First-principles data

Within r2SCAN with HSE06's shift, amorphous Ta80Si9Zr6Hf5 oxide (remark: a learned potential made the glass) is found to have a calculated Eg (Tauc) of 4.71 eV and a refractive index (633 nm) of 2.046.

Within r2SCAN with HSE06's shift, amorphous Al52Zr20Si19Mg9 oxide (remark: a learned potential made the glass) is found to have a calculated Eg (Tauc) of 5.71 eV and a refractive index (633 nm) of 1.749.

Within r2SCAN with HSE06's shift, amorphous hafnium tantalum scandium titanium oxide (Ta/(Hf+Ta+Sc+Ti) = 0.19, Sc/(Hf+Ta+Sc+Ti) = 0.12, Ti/(Hf+Ta+Sc+Ti) = 0.05) (remark: a learned potential made the glass) is found to have a calculated Eg (Tauc) of 4.79 eV and a refractive index (633 nm) of 2.120.

Within r2SCAN with HSE06's shift, amorphous Ge–Te–S (26 at.% Ge, 49 at.% Te and 25 at.% S) (remark: a learned potential made the glass; this method failed a lab check: Tauc gap, between like materials) is found to have a calculated Eg (Tauc) of 0.847 eV.

amorphous AlHfLaON (16.2 at.% Al, 15.4 at.% Hf, 11.1 at.% La, 28.7 at.% O and 28.7 at.% N) was studied in r2SCAN with HSE06's shift (remark: a learned potential made the glass), where its calculated Eg (Tauc) equals 3.60 eV and its refractive index (633 nm) equals 2.247.

Within r2SCAN with HSE06's shift, amorphous LaHfON (33.9 at.% La, 6 at.% Hf, 54.7 at.% O and 5.4 at.% N) (remark: a learned potential made the glass) is found to have a calculated Eg (Tauc) of 3.55 eV and a refractive index (633 nm) of 2.147.

Within r2SCAN with HSE06's shift, amorphous As–Sb–Se–S (42 at.% As, 7 at.% Sb, 13 at.% Se and 38 at.% S) (remark: a learned potential made the glass; this method failed a lab check: Tauc gap, between like materials) is found to have a calculated Eg (Tauc) of 1.51 eV.

Within r2SCAN with HSE06's shift, amorphous lanthanum titanium hafnium oxide (Ti/(La+Ti+Hf) = 0.33, Hf/(La+Ti+Hf) = 0.29) (remark: a learned potential made the glass) is found to have a calculated Eg (Tauc) of 4.53 eV and a refractive index (633 nm) of 2.129.

Within r2SCAN with HSE06's shift, amorphous silicon yttrium oxide (Y/(Si+Y) = 0.29) (remark: a learned potential made the glass) is found to have a calculated Eg (Tauc) of 6.55 eV and a refractive index (633 nm) of 1.635.

Within r2SCAN with HSE06's shift, amorphous germanium zirconium bismuth oxide (Zr/(Ge+Zr+Bi) = 0.3, Bi/(Ge+Zr+Bi) = 0.07) (remark: a learned potential made the glass) is found to have a calculated Eg (Tauc) of 4.80 eV and a refractive index (633 nm) of 1.891.

Within r2SCAN with HSE06's shift, amorphous Ta59Y41 oxide (remark: a learned potential made the glass) is found to have a calculated Eg (Tauc) of 4.88 eV and a refractive index (633 nm) of 2.071.

amorphous Al55Ga33W12 oxide was studied in r2SCAN with HSE06's shift (remark: a learned potential made the glass), where its calculated Eg (Tauc) equals 4.32 eV and its refractive index (633 nm) equals 1.796.

amorphous Ge–Si–As–Se (19 at.% Ge, 22 at.% Si, 7 at.% As and 52 at.% Se) was studied in r2SCAN with HSE06's shift (remark: a learned potential made the glass; this method failed a lab check: Tauc gap, between like materials), where its calculated Eg (Tauc) equals 1.53 eV.

Within r2SCAN with HSE06's shift, amorphous LaHfON (22.1 at.% La, 18 at.% Hf, 41.3 at.% O and 18.6 at.% N) (remark: a learned potential made the glass) is found to have a calculated Eg (Tauc) of 3.23 eV and a refractive index (633 nm) of 2.300.

Within r2SCAN with HSE06's shift, amorphous Hf43Si40La17 oxynitride with 18% N (remark: a learned potential made the glass) is found to have a calculated Eg (Tauc) of 4.76 eV and a refractive index (633 nm) of 1.973.

Within r2SCAN with HSE06's shift, amorphous Si58Al33B9 oxynitride with 45% N (remark: a learned potential made the glass) is found to have a calculated Eg (Tauc) of 5.30 eV and a refractive index (633 nm) of 1.790.

Within r2SCAN with HSE06's shift, amorphous niobium tantalum oxide (Nb0.59Ta0.41O2.5) (remark: a learned potential made the glass) is found to have a calculated Eg (Tauc) of 4.29 eV and a refractive index (633 nm) of 2.157.

Within r2SCAN with HSE06's shift, amorphous SbSeS (atomic ratio Sb:Se:S = 40:30:30) (remark: a learned potential made the glass; this method failed a lab check: Tauc gap, between like materials) is found to have a calculated Eg (Tauc) of 1.59 eV.

amorphous Sn-Si-O (cation ratio Sn:Si = 76:24) was studied in r2SCAN with HSE06's shift (remark: a learned potential made the glass), where its calculated Eg (Tauc) equals 2.74 eV and its refractive index (633 nm) equals 1.917.

Within r2SCAN with HSE06's shift, amorphous As34Ga24Se42 (remark: a learned potential made the glass; this method failed a lab check: Tauc gap, between like materials) is found to have a calculated Eg (Tauc) of 1.40 eV.

Within r2SCAN with HSE06's shift, amorphous yttrium aluminum oxide (Y0.61Al0.39O1.5) (remark: a learned potential made the glass) is found to have a calculated Eg (Tauc) of 5.47 eV and a refractive index (633 nm) of 1.884.

Within r2SCAN with HSE06's shift, amorphous lanthanum tantalum oxide (Ta/(La+Ta) = 0.3) (remark: a learned potential made the glass) is found to have a calculated Eg (Tauc) of 5.09 eV and a refractive index (633 nm) of 2.083.

Within r2SCAN with HSE06's shift, amorphous Ge–Sb–S (50 at.% Ge, 14 at.% Sb and 36 at.% S) (remark: a learned potential made the glass; this method failed a lab check: Tauc gap, between like materials) is found to have a calculated Eg (Tauc) of 0.429 eV.

Within r2SCAN with HSE06's shift, amorphous tantalum niobium silicon oxide (Nb/(Ta+Nb+Si) = 0.44, Si/(Ta+Nb+Si) = 0.06) (remark: a learned potential made the glass) is found to have a calculated Eg (Tauc) of 4.27 eV and a refractive index (633 nm) of 2.096.

Within r2SCAN with HSE06's shift, amorphous Ge50Sb6Te44 (remark: a learned potential made the glass; this method failed a lab check: Tauc gap, between like materials) is found to have a calculated Eg (Tauc) of 0.240 eV.

amorphous Ge–Si–S (22 at.% Ge, 44 at.% Si and 34 at.% S) was studied in r2SCAN with HSE06's shift (remark: a learned potential made the glass; this method failed a lab check: Tauc gap, between like materials), where its calculated Eg (Tauc) equals 1.37 eV.

Within r2SCAN with HSE06's shift, amorphous Ge–Se–S (19 at.% Ge, 49 at.% Se and 32 at.% S) (remark: a learned potential made the glass; this method failed a lab check: Tauc gap, between like materials) is found to have a calculated Eg (Tauc) of 2.01 eV.

Within r2SCAN with HSE06's shift, amorphous Ge–As–Se–S (20 at.% Ge, 21 at.% As, 39 at.% Se and 20 at.% S) (remark: a learned potential made the glass; this method failed a lab check: Tauc gap, between like materials) is found to have a calculated Eg (Tauc) of 1.74 eV.

Within r2SCAN with HSE06's shift, amorphous HfZrAlON (19.7 at.% Hf, 11.3 at.% Zr, 4.2 at.% Al, 57.6 at.% O and 7.1 at.% N) (remark: a learned potential made the glass) is found to have a calculated Eg (Tauc) of 4.20 eV and a refractive index (633 nm) of 2.169.

Within r2SCAN with HSE06's shift, amorphous hafnium aluminum zirconium oxide (Al/(Hf+Al+Zr) = 0.29, Zr/(Hf+Al+Zr) = 0.23) (remark: a learned potential made the glass) is found to have a calculated Eg (Tauc) of 5.43 eV and a refractive index (633 nm) of 2.035.

Within r2SCAN with HSE06's shift, amorphous Si62Ti22Ca16 oxide (remark: a learned potential made the glass) is found to have a calculated Eg (Tauc) of 4.67 eV and a refractive index (633 nm) of 1.703.

Within r2SCAN with HSE06's shift, amorphous Hf72Ba28 oxide (remark: a learned potential made the glass) is found to have a calculated Eg (Tauc) of 5.46 eV and a refractive index (633 nm) of 1.984.